Simulation summary

Crystal	System	Theory	Remark	out-of-plane IR intensity per cell [km/mol]
(101)-oriented alpha-cristobalite SiO₂ with 4.9 Q3 Si-OH surface sites per nm²	band of the O-H stretch of hydrogen-bonded OH bonded to Si (the higher in wavenumber of 2 such; one mode per cell) at the reacting site after the step O-H* + SiMe3(NEt2) → O-SiMe2(NEt2)* + CH4, in-plane cell area of 1.6 nm²	PBEsol	not checked against measurements; the product may have lower forms	1.3